First-principles data

DFT (PBEsol) run on ZrMnP (space group Pnma), (010) surface, 7.2 Å film finished: surface energy σ = 2.50 J/m^2
PET-OMat-S+D3(BJ) (machine-learned potential) run on (1 0 0)-oriented Ga2In3P5 surface (space group C2, no. 5), 9.0 Å thick film finished: surface energy σ = 1.17 J/m^2
r2SCAN+D3(BJ) run on CaLa2As2 (space group P4/mbm), (100) surface, 8.0 Å film finished: surface energy σ = 1.49 J/m^2
r2SCAN+D3(BJ) run on (0 1 0)-oriented MgPd6Zn5 surface (space group Cmmm, no. 65), 6.1 Å thick film finished: surface energy σ = 1.87 J/m^2
DFT (r2SCAN) run on (11-20)-oriented AgRu surface (space group R-3m, no. 166), 8.1 Å thick film finished: surface energy σ = 1.57 J/m^2
hybrid DFT (HSE06) run on (1 1 0)-oriented Mo2TaTi surface (space group P4mm, no. 99), 4.4 Å thick film (remark: doubtful: it includes the strain energy of another functional's geometry) finished: surface energy σ = 2.71 J/m^2
DFT (PBEsol) run on (0 0 1)-oriented As2Pd7Sb2Zn surface (space group I4/mmm, no. 139), 14.9 Å thick film finished: surface energy σ = 1.18 J/m^2
DFT-LDA run on Tl5BiSe4 (space group C2/m), (100) surface, 8.4 Å film (remark: doubtful: it includes the strain energy of another functional's geometry) finished: surface energy σ = 0.17 J/m^2
hybrid DFT (HSE06) run on (1 0 0)-oriented CuNb2O6 surface (space group P-1, no. 2), 10.9 Å thick film (remark: not the ground state) finished: surface energy σ = 0.72 J/m^2
hybrid DFT (HSE06) run on (0 1 0)-oriented InScZr4 surface (space group Cmmm, no. 65), 21.2 Å thick film (remark: doubtful: it includes the strain energy of another functional's geometry) finished: surface energy σ = 2.12 J/m^2
DFT (r2SCAN) run on (1 1 0)-oriented pyrite N2Pd surface (space group Pa-3, no. 205), 5.1 Å thick film (remark: doubtful) finished: surface energy σ = -0.44 J/m^2
hybrid DFT (HSE06) run on (1 0 0)-oriented PtSi surface (space group I4/mcm, no. 140), 8.2 Å thick film (remark: doubtful: it includes the strain energy of another functional's geometry) finished: surface energy σ = 1.35 J/m^2
hybrid DFT (HSE06) run on Sc2FeAl4Ge2 (space group I4/mmm), (001) surface, 9.4 Å film (remark: doubtful: it includes the strain energy of another functional's geometry) finished: surface energy σ = 0.84 J/m^2
DFT (PBEsol) run on (0 1 0)-oriented Al2Ga3P5 surface (space group Imm2, no. 44), 9.6 Å thick film finished: surface energy σ = 0.86 J/m^2
MACE-MPA-0 (machine-learned potential) run on (1 0 0)-oriented InSc2Zr surface (space group I-4m2, no. 119), 6.5 Å thick film finished: surface energy σ = 1.29 J/m^2
PET-OMat-S (machine-learned potential) run on CoTi2Si2 (space group P4/mbm), (100) surface, 5.9 Å film finished: surface energy σ = 2.25 J/m^2
PET-OMAD-S (machine-learned potential) run on (1 1 0)-oriented AuPdScZn surface (space group F-43m, no. 216), 9.0 Å thick film finished: surface energy σ = 1.19 J/m^2
DFT (r2SCAN) run on Ca2VIr3 (space group P63/mmc), (10-10) surface, 14.2 Å film finished: surface energy σ = 1.60 J/m^2
r2SCAN+D3(BJ) run on (0001)-oriented CdO surface (space group P63/m, no. 176), 7.4 Å thick film (remark: doubtful: it includes the strain energy of another functional's geometry) finished: surface energy σ = 0.82 J/m^2; vs experimental value: CdO (Fm-3m): mean surface energy 0.5 J/m² (rough surface enthalpy from heat of dissolution of powder, heat of solution calorimetry)
r2SCAN+rVV10 run on (0 1 0)-oriented BiO8SbY2 surface (space group Cmmm, no. 65), 7.2 Å thick film finished: surface energy σ = 0.81 J/m^2
DFT (PBEsol) run on (0 1 0)-oriented CdHg3MgTe5 surface (space group Imm2, no. 44), 4.6 Å thick film finished: surface energy σ = 0.19 J/m^2
DFT-LDA run on LiInSe2 (space group R-3m), (10-10) surface, 6.7 Å film (remark: doubtful: it includes the strain energy of another functional's geometry) finished: surface energy σ = 0.56 J/m^2
EAM (force field) run on (1 1 0)-oriented AlCuPtTi surface (space group F-43m, no. 216), 8.6 Å thick film finished: surface energy σ = 1.47 J/m^2
DFT (r2SCAN) run on (11-20)-oriented beta-CN2Sr surface, 7.9 Å thick film finished: surface energy σ = 0.63 J/m^2